According to hybrid DFT (HSE06), MgCd2Hg2Se5 (I-4m2) (-3.6% uniaxial strain along [110], other dimensions held) has a theoretical E_g of 0.94 eV.

At the DFT (r2SCAN) level, ZrTiPt2Si2 (P-4m2) (-2.4% biaxial strain in the (100) plane, other dimensions held) shows a static ε_r of 19.7.

At the PET-OMat-S (machine-learned potential) level, tetragonal La2PtZnN (P4/mmm) (remark: without LO-TO splitting) shows a highest Γ-point phonon frequency of 567 cm-1.

According to MACE-MPA-0 (machine-learned potential), orthorhombic Hf2PdSi2 (Immm) has a mean atomic volume of 16.6 Å3/atom.